* otherwise H-covered Si(001)-2×1, with its top three layers of Ge, reaction B2H6(g) → BH3* + BH3(g) (dissociative adsorption) at the two atoms of one dimer (bare Ge and bare Ge), periodic surface cell, 2.36 nm²: r2SCAN+rVV10 length of the new B-Ge bond in the product 2.08 Å